Simulation summary

r²SCAN+rVV10 gives lithium oxychloride (Li$_3$OCl) [Pm-3m] a theoretical VBM–CBM gap of 5.56 eV. r²SCAN+rVV10 gives Ba$_2$Mg$_3$SiAs$_2$ [P6$_3$/mmc] a net spin moment of 0.00 μ_B/atom. DFT (r2SCAN) gives TaSiAs [P4/nmm] a minimum over directions of the r2SCAN phonon-limited resistivity ρ at room temperature of 42.23 μΩ cm, a r2SCAN electrical resistivity anisotropy ratio (max/min) of 1.02, a phonon-limited resistivity at 77 K from the Ziman formula (r2SCAN) of 5.89 μΩ cm, a temperature coefficient of resistivity (TCR) due to electron-phonon scattering at room temperature, calculated with r2SCAN of 0.38 % per K, a Drude momentum relaxation time at room temperature calculated with r²SCAN of 15.1 fs and a plasma energy ħω_p (r2SCAN) of 2.76 eV. DFT (r2SCAN) gives SmRhSi3 [I4mm] (remark: 4f moments left out) a net spin moment of 0.00 μ_B/atom. r²SCAN+D4 predicts that CuSeCN [P63mc] has a theoretical VBM–CBM gap of 2.15 eV. hybrid DFT (HSE06) predicts that Bi$_2$CdTa$_2$O$_9$ [I4/mmm] has a theoretical VBM–CBM gap of 2.86 eV. r²SCAN+rVV10 gives Pb$_2$ZrS$_4$ [I4/mmm] a formation energy of -0.97 eV atom⁻¹. hybrid DFT (HSE06) gives Nowotny–Juza LiCdAs a theoretical lowest direct bandgap of 0.74 eV. hybrid DFT (HSE06) predicts that Ca(IO$_3$)(OH) [P1] has a theoretical VBM–CBM gap of 4.77 eV. evGW0 predicts that potassium azide (KN$_3$) [C2/m] has a theoretical VBM–CBM gap of 8.06 eV. PBEsol, of the electrons alone, at long wavelengths gives TaO$_2$(ClO$_2$) [P2$_1$] a RI of 2.154 and a birefringence of 0.364. r²SCAN+rVV10 predicts that Ba$_2$GeP [Pnma] has a Drude plasma energy (maximum over directions) of 2.45 eV and a ratio of the highest to the intermediate plasma energy ħω_p of 1.8. a relaxation time of 10 fs in r²SCAN predicts that ZnInGaS$_4$ [I-4] (temperature: 300, doping: 19) has a doping-optimized n-type power factor at room temperature for a 10 fs scattering time of 2.0 μW/(cm K²) and a peak thermoelectric power factor (PF) for holes at room temperature with a constant relaxation time of 10 fs of 26.5 μW/(cm K²). HSE06+D3 predicts that Sb7As5O18 [Pc] has a theoretical VBM–CBM gap of 3.34 eV. DFT (r2SCAN) gives sodium iridate (Na$_2$IrO$_3$) [C2/m] (remark: only rough, in a semimetal) an intermediate principal plasma energy normalized to the largest of 0.94. r²SCAN+rVV10 predicts that Na$_3$Mg$_2$CdBi$_3$ [Cc] has a density ρ of 5.70 g cm⁻³, an E$_{coh}$ of 2.20 eV atom⁻¹ and a total density of states (TDOS) at E$_F$ of 0.002 per eV per atom.